First-principles data

With r2SCANh, we obtain for Sc2Al [P63/mmc] a net magnetization of 0.26 μB/atom.
Calculations on α-tin with DFT (PBEsol) (remark: the same as without the splitting, since it has no polar mode) yield a top Γ-point phonon frequency ν_max with the long-range dipole-dipole (LO-TO) correction of 180 cm-1. As measured, it has a zone-centre LO phonon of 200 cm⁻¹ (298 K, semiconducting form).
Calculations on gadolinium cuprate [I4/mmm] with r2SCAN+U (remark: in its own antiferromagnetic order) yield a net magnetization of 0.00 μB/atom.
With r2SCAN+D3, we obtain for layered LiVO2 [R-3m] a ΔE_f of -2.59 eV per atom.